Computed values

[ωB97X-D3(BJ)] intermediate of the gas-phase ligand exchange Mo(N(CH3)2)4 + SiH2Cl2 → Mo(N(CH3)2)3Cl + SiH2ClN(CH3)2, singlet, both breaking and forming bonds present, off the reaction path: r_Mo–N (bond cleaved in the reaction) = 2.14 Å, Mayer bond order of the reaction's scissile Mo–N bond = 0.49, r_Si–Cl (bond cleaved in the reaction) = 2.15 Å, Mayer bond order of the reaction's scissile Si–Cl bond = 0.86, r(Mo–Cl) for the bond made in the reaction = 2.73 Å, molybdenum-chlorine bond order from Mayer analysis for the bond that the reaction forms = 0.41
[r2SCAN] interstitial O in amorphous In-Ga-Zn oxide (In:Ga:Zn = 3:1:2), at a site where it rests at charge 0 as a peroxide ion, with O bonded to Ga at 1.89 Å, In at 2.25 Å, and O bonded to In at 2.29 Å, In at 2.31 Å (remark: a learned potential made the glass; not checked against measurements, and a related check on crystals missed; the RPA puts such levels lower in energy; one site in one model): E_c − ε(0/−2) = 0.58 eV
[r2SCAN+rVV10] freestanding (110)-oriented tetragonal ZrO2 (P42/nmc) thin film with a thickness of 2 cation layers, indices for (a, b, c) = (3.6, 3.6, 5.2) Å, 2 H2O(ads) per 26 Å² on each side (remark: not checked against measurements; sensitive to the arrangement of H; the k-mesh can miss a band edge): depth of the bulk conduction band minimum below the mean vacuum level of the two faces = 1.46 eV
[detailed balance with unit sticking on rev-vdW-DF2] surface-bound C2H6 on silicon-terminated tetragonal WSi2(112) (remark: this method missed its lab check on binding energies): log10(k_d/s⁻¹) for desorption at 200 °C = 11.8, log10(k_d/s⁻¹) for desorption at 300 °C = 12.0, log10(k_d/s⁻¹) for desorption at 400 °C = 12.2
[LAK on r2SCAN geometries] non-crystalline In–Ga–Zn oxide with [In]:[Ga]:[Zn] = 2:1:1, In atom (bonded to 6 O; 3.66 Å from the defect) at interstitial H (charge +1; as a hydroxyl; nearest metals Zn at 2.4 Å, Ga at 2.5 Å, In at 2.7 Å, Zn at 2.8 Å and Ga at 3.1 Å) (remark: such values missed their lab check, which had only other elements; a learned potential made the glass): ¹¹⁵In NQCC (C_Q) = 202 MHz
[r2SCAN] C dangling bond (backed by three Si, a C adatom over a second-layer C) near the interface of SiO2 on the polar faces of 4H-SiC, 0.4 Å into the amorphous SiO2 from interface 1, the Si face, (0001), of 4H-SiC against SiO2, Fermi level at the VBM of 4H-SiC, against H2 molecules (remark: one site in one model; not checked against measurements): defect formation energy with the hydrogen-passivated site as the starting structure, charge +1 = 0.24 eV, defect formation energy with the hydrogen-passivated site as the starting structure, charge 0 = 2.25 eV, defect formation energy with the hydrogen-passivated site as the starting structure, charge -1 = 5.09 eV
[LDA] tetragonal (P42/nmc) Hf0.5Zr0.5O2 with Mg on 6.25% of the cation sites and compensating vacancies on 3.12% of the O sites, clamped to the polar phase's (111) plane at 0% biaxial strain, in its own lowest orientation, one quasi-random Hf15Zr15Mg2O62 cell (remark: not checked against measurements; the tetragonal cell is distorted, and is tetragonal only on average): orientationally averaged ε_∞ = 5.21
[HSE06 (partly with r2SCAN force constants) + T-matrix and Boltzmann transport] diamond (carbon), cadmium on a lattice site, net charge: +1, unpaired electrons: 3, free-carrier scattering omitted (remark: the same calculation in r2SCAN missed its lab check on dopants that give free carriers; leaves out scattering by the defect's spin or reorientation; from a small supercell, whose images affect the defect strongly): defect density threshold for 10% suppression of κ_ph at room temperature = 1.3e+18 per cm³, defect density threshold for 50% suppression of κ_ph at room temperature = 1.9e+19 per cm³
[r2SCAN with semicore states] non-crystalline In–Ga–Zn oxide with [In]:[Ga]:[Zn] = 2:2:1, Ga atom (bonded to 5 O at 1.86 to 2.11 Å), quenched sample no. 3, free of defects (remark: such values missed their lab check; a learned potential made the glass): ⁷¹Ga NMR quadrupolar coupling parameter C_Q = 20.3 MHz
[rev-vdW-DF2] CHCHCCHCHC/Ru(10-11) adsorption system: net charge of the adsorbed species by Bader analysis = -1.31 e, ΔΦ (after minus before adsorption) at one adsorbate per 0.93 nm² = -0.71 eV, ω_max of the adsorbate (harmonic) = 3034 cm-1
[r2SCAN ΔSCF on r2SCAN+rVV10 geometries] surface-hydroxylated m-HfO2(-111) (2.3 OH_t and 2.3 OH_br per nm²), surface O atom (bonded to Hf, and to Ta of the adsorbate; 0.2 Å above the adsorbate-free surface's top heavy atom) beside the adsorbed product of the step O-H* + TaCl5 → O-TaCl4* + HCl, at a coverage of 0.76/nm² (remark: its lab check passed, but had no case like this; the product may have lower forms): O 1s core ionization energy (relative to the vacuum level of the surface with no adsorbate, calibrated using one experimental peak) = 535.59 eV, O 1s chemical shift referenced to the substrate's own O 1s line = 0.38 eV, initial-state O 1s chemical shift referenced to the substrate signal = 0.47 eV, ΔBE_final(O 1s) vs. substrate peak = -0.09 eV
[ωB97X-D3(BJ)] an intermediate of the gas-phase ligand exchange MoHCp(CO)3 + AlH3 → MoH2(CO)3 + AlH2Cp, singlet, with both the old and the new bonds: relative entropy at 298 K and 1 bar (vs. separated reactants) = -147.5 J/(mol K), r_Mo–Al (extra reactant–reactant bond) = 2.57 Å, Mo-Al Mayer bond order (extra bond between the reactants) = 0.51, r_Mo–H (extra reactant–reactant bond) = 1.89 Å, Mo-H Mayer bond order (extra bond between the reactants) = 0.40, q_Hirshfeld (first reactant fragment) = 0.01 e
[r2SCAN+rVV10] clean (001) surface of silicon with 2×1 periodicity, reaction C2H2(g) → C2H2* (addition to dangling bonds; one C atom bonds to each site) at neighbouring atoms of two dimers in one row (bare Si and bare Si), 2.36 nm² supercell (remark: other bonds change too; the saddle may be that of another motion): TS bond distance C-Si, shorter of the two bonds formed in the reaction = 2.04 Å, TS bond distance C-Si, longer of the two bonds formed in the reaction = 3.43 Å, lower bound on ν_imag at the transition state = 91 cm-1
[transition-state theory on HSE06-D3(BJ)//r2SCAN+rVV10] a-Si3N4 with an areal density of 4.3 per nm² for NH2 and 4.3 per nm² for NH, (cyclopentadienyl)tris(dimethylamido)hafnium adsorbed on a full inhibitor layer of trichloro(propyl)silane (bound by Si(nPr)Cl3 + H* → SiC3H7Cl2* + HCl; 2.6 per nm²), in-plane cell area 1.16 nm², pressure of the gas 10 Pa (remark: not checked against measurements; one patch of a glass that a learned potential made; the slab has a lower form; with estimated vibrations): log₁₀ of the equilibrium fractional surface coverage of the undissociated molecule at 250 °C, reactions excluded = -8.2
[LAK on r2SCAN geometries] non-crystalline In–Ga–Zn oxide with [In]:[Ga]:[Zn] = 5:1:3, O atom (bonded to 1 Ga and 3 Zn; to 1 Ga and 2 Zn without the defect; 3.25 Å from the defect) at interstitial H (charge -1; as a hydroxyl; nearest metals Zn at 2.5 Å, Zn at 2.6 Å, Zn at 2.6 Å, In at 2.9 Å and In at 2.9 Å) (remark: such values missed their lab check; a learned potential made the glass; metals trap two of the electrons, and in HSE06 such forms are almost never as stable as charge +1; includes a lasting rearrangement of the glass): oxygen-17 quadrupolar coupling C_Q = 3.10 MHz
[r2SCAN] amorphous GaZnO_x (Ga/Zn = 1/1), O atom (bonded to 1 Ga and 2 Zn; 2.89 Å from the defect) at interstitial H (charge -1; as H on metal; nearest metals Ga at 1.6 Å, Zn at 2.4 Å, Ga at 3.0 Å, Ga at 3.2 Å and Zn at 3.3 Å) (remark: such values missed their lab check; a learned potential made the glass; usually not the lowest form at this charge): oxygen-17 quadrupolar coupling C_Q = 2.44 MHz, asymmetry parameter η of the electric field gradient tensor = 0.28